Calculated properties

r2SCAN+rVV10 run on LuPb2SbO6 (space group C2/m), neutral interstitial H, 30 atoms per supercell, pure elements as reference (remark: doubtful: it includes the strain energy of another functional's geometry) finished: formation energy = 2.53 eV
HSE06 run on Ba3Sc2Sb4 (space group C2/m), neutral Ba-site vacancy (12-fold site), 36 atoms per supercell, pure elements as reference (remark: doubtful: it includes the strain energy of another functional's geometry) finished: formation energy = 3.66 eV
r2SCAN+SOC run on La3Bi2Te (space group P-3m1), neutral Bi-on-Te antisite, 24 atoms per supercell, pure elements as reference (remark: doubtful: it includes the strain energy of another functional's geometry) finished: formation energy = 1.02 eV
r2SCAN+SOC run on Pb3Zn2S2Te3 (space group Cm), neutral Te vacancy (site 2 of 3), 30-atom cell, from the pure elements (remark: doubtful: it includes the strain energy of another functional's geometry) finished: formation energy = 1.48 eV